{"formula": "In2TeS", "sg": "Ima2", "xc": "GGA-PBE", "lattice constant a [Å]": 6.903, "lattice constant b [Å]": 8.468, "lattice constant c [Å]": 8.352, "density [g/cm³]": 5.296, "mean distance to the nearest neighbour [Å]": 2.835}
{"formula": "Eu3ScBi5", "sg": "Cmcm", "xc": "PBE+U", "lattice constant a [Å]": 17.14, "lattice constant b [Å]": 9.915, "lattice constant c [Å]": 6.718}
{"formula": "willemite-II trisilicon tetranitride", "sg": "I-43d, #220", "case": "(111) plane strained biaxially by -1%", "xc": "GGA-PBE", "lattice constant a [Å]": 6.454, "density [g/cm³]": 3.466, "mean distance to the nearest neighbour [Å]": 1.744, "shortest distance from Si to its first shell of neighbours [Å]": 1.742, "longest distance from Si to its first shell of neighbours [Å]": 1.752, "strain normal to the (111) plane [%]": 0.437, "measured": "unstrained Si3N4 (phase not stated): density 3.1 g/cm³ (bulk)"}
{"formula": "Al4Pd3Ag3La2", "sg": "Amm2, #38", "case": "(100) plane strained biaxially by -1.6%", "xc": "GGA-PBE", "lattice constant a [Å]": 9.039, "lattice constant b [Å]": 5.338, "lattice constant c [Å]": 9.570, "density [g/cm³]": 7.398, "mean distance to the nearest neighbour [Å]": 2.736, "shortest distance from La to its first shell of neighbours [Å]": 3.011}